Calculated properties

[PET-OMAD-S (machine-learned potential)] Ga2B4AsSb5 [Pmm2]: formation energy = 0.3 eV/atom
[DFT (PBEsol)] Ca1 O4 Sb1 [P-1, #2]: computed widest gap near the Fermi level = 2.521 eV, computed gap between filled and empty levels = 2.521 eV
[DFT (PBEsol)] Ag4 Sr1 [I4/mmm, #139]: density of states within about 0.2 eV of the Fermi level = 0.374 states/eV per atom
[vdW-DF2] Ti8C2N3 [C2/m], neutral Ti vacancy (next to 1 C and 3 N), 26-atom cell: density of states within about 0.4 eV of the Fermi level = 0.532 states/eV per atom